Q: What does HSE06+D3 give for orthorhombic Cs₂AlAsS (Pbam)?
A: The theoretical minimum direct band gap is 2.38 eV, the theoretical band gap with SOC is 2.38 eV, the theoretical density is 4.21 g/cm^3 and the E_compound − E_competing phases is 24 meV per atom.

Task: estimate the DFT (r2SCAN) result for the (110) surface of Mn4OsPd27 (Pm-3m).
Answer: E_surf 1.81 J/m2

Task: estimate the HSEsol result for monoclinic Hf₂AsN₂ (C2/m).
Answer: theoretical minimum direct band gap 0.88 eV, theoretical band gap with SOC 0.20 eV, theoretical density 8.91 g/cm^3 and E_compound − E_competing phases 70 meV per atom

Q: What does DFT (r2SCAN) give for orthorhombic W₄CoSi₂ (Cmmm)?
A: The total magnetic moment per atom is 0.00 μB/atom.